DFT results

hexagonal LaHgPb (P63mc, #186) was studied in AM05, where its enthalpy of formation equals -0.54 eV atom⁻¹.
Within MACE-MPA-0 (machine-learned potential), tetragonal Nb3Ta5 (P4/mmm, #123) is found to have an enthalpy of formation of -0.01 eV atom⁻¹.
hexagonal Hf3Zr3AgSb2 (P-62m, #189) was studied in TPSS (remark: doubtful: it includes the strain energy of another functional's geometry), where its enthalpy of formation equals -0.44 eV atom⁻¹.
Within PET-OMAD-S (machine-learned potential), orthorhombic Pd2InPb3 (Fmm2, #42) is found to have an enthalpy of formation of -0.25 eV atom⁻¹.